Compound & Space group & Method & Energy of formation [eV per atom] & measured \\
\hline
Ga$_{2}$PtLaSi & I4mm & DFT (r2SCAN) & -0.93 & - \\
Ir$_{5}$Ni & Amm2 & DFT (r2SCAN) & 0.08 & - \\
CuMg(SeO3)2 & C2/m & DFT (r2SCAN) & -1.25 & - \\
Sn$_{3}$ZnSr$_{2}$ & Pmm2 & DFT (r2SCAN) & -0.54 & - \\
La$_{8}$SiBi$_{5}$ & I$\bar{4}$ & r2SCAN+rVV10 & -1.07 & - \\
ZrGe$_{3}$ & Cmcm & DFT (r2SCAN) & -0.37 & - \\
V$_{7}$Ta$_{3}$Si$_{6}$ & P$\bar{6}$2m & DFT (r2SCAN) & -0.63 & - \\
GaRhCoMn & F$\bar{4}$3m & DFT (r2SCAN) & -0.44 & - \\
Ba2AgIn3Al4 & P-4m2 & DFT (r2SCAN) & -0.34 & - \\
NpPdCaSe$_{3}$ & P2$_{1}$/m & DFT (r2SCAN) & -1.58 & - \\
SrPF$_{6}$Cl & R3m & DFT (r2SCAN) & -3.07 & - \\
ordered CaMg$_{1.5}$Zn$_{0.5}$ & P6$_{3}$/mmc & DFT (r2SCAN) & -0.16 & - \\
Mo$_{14}$VNb & Cmmm & DFT (r2SCAN) & -0.05 & - \\
NiTe$_{2}$Se$_{2}$ & C2/m & r2SCAN+rVV10 & -0.10 & - \\
Hf2FePdSb2 & I-42d & DFT (r2SCAN) & -0.63 & - \\
TiBi$_{2}$CaO$_{6}$ & R3 & DFT (r2SCAN) & -2.30 & - \\
LiScPtSi & F-43m & DFT (r2SCAN) & -0.98 & - \\
V$_{7}$P$_{6}$O$_{24}$ & P$\bar{1}$ & r2SCAN+U & -2.52 & - \\
Zr2Ru3In & P4/mmm & DFT (r2SCAN) & -0.55 & - \\
MgNiPdIn & F-43m & DFT (r2SCAN) & -0.42 & - \\
Zn$_{2}$RuCa$_{2}$ & Immm & DFT (r2SCAN) & -0.14 & - \\
IrRh$_{3}$Ca$_{2}$ & P6$_{3}$/mmc & DFT (r2SCAN) & -0.48 & - \\
Li$_{2}$K$_{3}$IO$_{6}$ & C2/m & DFT (r2SCAN) & -1.49 & - \\
CaNi4Ga8 & I4/mmm & DFT (r2SCAN) & -0.39 & - \\
Sr2MnNpO6 & P21/c & r2SCAN+U & -3.13 & - \\
ZnIrY$_{2}$C & P4/mmm & DFT (r2SCAN) & -0.59 & - \\
RhNaGeO$_{4}$ & Imma & DFT (r2SCAN) & -1.58 & - \\
Ca3LaB24 & Cmmm & DFT (r2SCAN) & -0.52 & - \\
CsBiSe$_{2}$O$_{8}$ & R$\bar{3}$ & DFT (r2SCAN) & -1.11 & - \\
PaTl$_{5}$S$_{4}$ & C2/m & r2SCAN+rVV10 & -0.80 & - \\
Al$_{3}$Pt$_{4}$Zr$_{2}$ & Cmce & DFT (r2SCAN) & -1.13 & - \\
manganese titanate (MnTiO$_{3}$) & P$\bar{1}$ & r2SCAN+U & -2.78 & MnTiO3 (pyrophanite, R-3): formation enthalpy = -1358.6 kJ/mol (298.15 K) \\